First-principles data

Within r2SCAN with spin–orbit coupling, lithium dihydrogen phosphate (LiH2PO4) (Pna2_1) is found to have a valence spin splitting of 0.00 meV and a conduction spin splitting of 0.00 meV.

Within r2SCAN with spin–orbit coupling, the potassium titanium selenide K2TiSe3 (C2/c) is found to have a valence spin splitting of 0.00 meV, a valence spin splitting coefficient α of 0.00 eV Å, a conduction spin splitting of 0.00 meV and a conduction spin splitting coefficient α of 0.00 eV Å.

AcH(CN2) (P21/m) was studied in r2SCAN with spin–orbit coupling, where its valence spin splitting equals 0.00 meV, its valence spin splitting coefficient α equals 0.00 eV Å, its conduction spin splitting equals 0.00 meV and its conduction spin splitting coefficient α equals 0.00 eV Å.

C17H14O5S (P-1) was studied in r2SCAN with spin–orbit coupling, where its valence spin splitting equals 0.00 meV, its valence spin splitting coefficient α equals 0.00 eV Å, its conduction spin splitting equals 0.00 meV and its conduction spin splitting coefficient α equals 0.00 eV Å.